Within DFT (r2SCAN), a selenium-for-nitrogen substitution (SeN) in Mg₃AuN (magnesium gold nitride) (space group Pm-3m) (1 in 8) (remark: doubtful) is found to have a substitution energy of 2.31 eV.
Within hybrid DFT (HSE06), the Cr-Ir compound CrIr₅ (space group Cmmm) is found to have a density of states within about 0.2 eV of the Fermi level of 0.528 states/eV per atom, a spin polarisation near the Fermi level of 31.38 % and a largest spin moment on one atom of 2.789 μB.